DFT results

Ta2MoGa in P4/mmm
functional: DFT (PBEsol)
electronic density of states near the Fermi level (within about 0.2 eV): 0.616 states/eV per atom
G_H: 89.27 GPa
Hill-averaged Young's modulus: 234.6 GPa
c11: 293.7 GPa
c12: 180.7 GPa
c13: 155.2 GPa

YZrAg4 in Cmmm, orthorhombic
functional: optB88-vdW
electronic density of states near the Fermi level (within about 0.2 eV): 0.553 states/eV per atom

V2Pd in P4/nmm, tetragonal, pressure: 2 GPa
functional: MS-B86bl
electronic density of states near the Fermi level (within about 0.2 eV): 0.935 states/eV per atom

LaTiPt2Al in I-4m2, tetragonal, using the SrTiPt2Al cell parameters
functional: r2SCAN meta-GGA
electronic density of states near the Fermi level (within about 0.2 eV): 1.004 states/eV per atom
orientationally averaged unscreened plasma frequency: 2.974 eV
Drude plasma frequency for light polarized in the basal plane: 3.467 eV
Drude ħω_p (c-axis component): 1.579 eV
(ρλ)_avg over directions: 16.95 10⁻¹⁶ Ω m²
resistivity–mean free path product in the basal plane: 12.71 10⁻¹⁶ Ω m²

La3SbTe2 in Immm, orthorhombic
functional: HSE06 hybrid DFT
electronic density of states near the Fermi level (within about 0.2 eV): 0.431 states/eV per atom

YZnSn2 in P4/nmm, tetragonal, ε_biax = +1% in the (001) plane
functional: TM
electronic density of states near the Fermi level (within about 0.2 eV): 0.415 states/eV per atom

LaNi2Si in R-3m
functional: HISS
electronic density of states near the Fermi level (within about 0.2 eV): 0.440 states/eV per atom
average v_F: 5.933 10⁵ m/s

Ti2NbPt in Fm-3m, cubic
functional: HISS+SOC
electronic density of states near the Fermi level (within about 0.2 eV): 0.729 states/eV per atom
average v_F: 3.380 10⁵ m/s

TiCr5Ga2 in P-4m2, tetragonal
functional: HSE06 hybrid DFT
electronic density of states near the Fermi level (within about 0.2 eV): 0.413 states/eV per atom

Sc4Au3 in R-3m
functional: DFT-LDA
electronic density of states near the Fermi level (within about 0.2 eV): 1.137 states/eV per atom

SrLaZn2Sb2 in P-3m1, on the lattice of SrLaCu2Sb2
functional: revTPSS
electronic density of states near the Fermi level (within about 0.2 eV): 0.580 states/eV per atom

Rh2In2Sn in P-3m1, trigonal
functional: DFT (PBEsol)
electronic density of states near the Fermi level (within about 0.2 eV): 0.435 states/eV per atom

A15 V3Au, ε_biax = +2.4% in the (001) plane
functional: DFT (PBEsol)
remark: doubtful: the average over energy may be far from the value at the Fermi level itself, and can even change the other way
electronic density of states near the Fermi level (within about 0.2 eV): 1.790 states/eV per atom

CrCu5 in Cmmm, orthorhombic
functional: DFT (PBEsol)
remark: not the ground state
electronic density of states near the Fermi level (within about 0.2 eV): 0.501 states/eV per atom
spin polarization near E_F: 5.59 %
largest atomic spin magnetic moment: 3.093 Bohr magnetons

ordered W0.5Mo0.5Ru3 in P-6m2, hexagonal
functional: DFT-LDA
electronic density of states near the Fermi level (within about 0.2 eV): 1.024 states/eV per atom

LaScS2 in R-3m, rhombohedral
functional: r2SCAN meta-GGA
electronic density of states near the Fermi level (within about 0.2 eV): 0.501 states/eV per atom
average v_F: 5.852 10⁵ m/s
orientationally averaged unscreened plasma frequency: 5.267 eV
Drude plasma frequency for light polarized in the basal plane: 5.101 eV
Drude ħω_p (c-axis component): 5.585 eV
(ρλ)_avg over directions: 13.08 10⁻¹⁶ Ω m²

PdIn2 in I4/mcm, tetragonal
functional: r2SCAN meta-GGA
remark: doubtful
electronic density of states near the Fermi level (within about 0.2 eV): 0.353 states/eV per atom

rock-salt InSe, ε_biax = +2.25% in the (001) plane
functional: TPSS
electronic density of states near the Fermi level (within about 0.2 eV): 0.476 states/eV per atom
average v_F: 8.202 10⁵ m/s

HfPt2 in I4/mmm
functional: r2SCAN meta-GGA
electronic density of states near the Fermi level (within about 0.2 eV): 0.501 states/eV per atom
average v_F: 4.675 10⁵ m/s

RuSi in Pnma, orthorhombic, using the NiSi cell parameters
functional: AM05
electronic density of states near the Fermi level (within about 0.2 eV): 0.652 states/eV per atom

AgIn in P4/nmm, tetragonal
functional: r2SCAN-L
electronic density of states near the Fermi level (within about 0.2 eV): 0.389 states/eV per atom

Ba2Mn2FeCoP4 in C222, orthorhombic
functional: HLE17
electronic density of states near the Fermi level (within about 0.2 eV): 0.702 states/eV per atom

NiB in Cmcm, orthorhombic
functional: HSE06 hybrid DFT
electronic density of states near the Fermi level (within about 0.2 eV): 0.191 states/eV per atom
average v_F: 6.981 10⁵ m/s

RuNi in P4/nmm, tetragonal
functional: r2SCAN meta-GGA
electronic density of states near the Fermi level (within about 0.2 eV): 1.273 states/eV per atom
average v_F: 3.605 10⁵ m/s
orientationally averaged unscreened plasma frequency: 7.094 eV
Drude plasma frequency for light polarized in the basal plane: 7.515 eV
Drude ħω_p (c-axis component): 6.165 eV
(ρλ)_avg over directions: 4.527 10⁻¹⁶ Ω m²

epsilon-Au3In, ε_biax = +1.5% in the (001) plane
functional: WC
electronic density of states near the Fermi level (within about 0.2 eV): 0.332 states/eV per atom

Ga4NAs3 in Amm2, orthorhombic
functional: WC
electronic density of states near the Fermi level (within about 0.2 eV): 0.142 states/eV per atom

Ta3In in P4/mmm, tetragonal
functional: HSE06 hybrid DFT
electronic density of states near the Fermi level (within about 0.2 eV): 0.425 states/eV per atom
average v_F: 4.366 10⁵ m/s

Ag2Zn4AlSi in P-6m2
functional: WC
electronic density of states near the Fermi level (within about 0.2 eV): 0.305 states/eV per atom

zeta′-Au5Sn
functional: r2SCAN+D3(BJ)-ATM+SOC
electronic density of states near the Fermi level (within about 0.2 eV): 0.263 states/eV per atom

WNiB in Cmcm, orthorhombic, using the TaNiB cell parameters
functional: r2SCAN+rVV10
electronic density of states near the Fermi level (within about 0.2 eV): 0.496 states/eV per atom

Nb2CSi in P6_3/mmc, hexagonal
functional: mBEEF
electronic density of states near the Fermi level (within about 0.2 eV): 0.322 states/eV per atom

Hf2IrPd in Fm-3m, cubic, using the Hf2MnPd cell parameters
functional: r2SCAN meta-GGA
electronic density of states near the Fermi level (within about 0.2 eV): 0.698 states/eV per atom
average v_F: 5.265 10⁵ m/s